* O transport along the Σ9 (114) symmetric [1-10]-tilt grain boundary in face-centered cubic Ir: RPBE (remark: the same calculation in r2SCAN missed its lab check) relative energy of substitutional O, referenced to the most stable O state there 0.00 eV, ΔE(O_i) relative to the most stable O state there 0.28 eV
* beryllium- and tin-codoped wurtzite GaN, with 12.5% and 12.5% of cation sites occupied, respectively, stress-free, single Ga36Be6Sn6N48 special quasirandom structure, collective polarization reversal through the hexagonal-BN-like intermediate: r2SCAN+rVV10 average relative displacement of anions and cations on polarization reversal 1.264 Å, effective charge of an anion over its travel -2.97 e